Simulation summary

An O atom (bonded to 2 In, 1 Ga and 1 Zn; 3.19 Å from the defect) at an O vacancy (charge 0; the missing O was bonded to 2 Ga and 1 Zn; nearest metals Ga at 1.3 Å, Zn at 1.9 Å, Ga at 2.5 Å, Ga at 3.1 Å and Zn at 3.4 Å) in amorphous InGaZnO4 was studied in HSE06 on r2SCAN geometries (remark: such values missed their lab check; a learned potential made the glass), where its quadrupole coupling C_Q of ¹⁷O equals 2.13 MHz.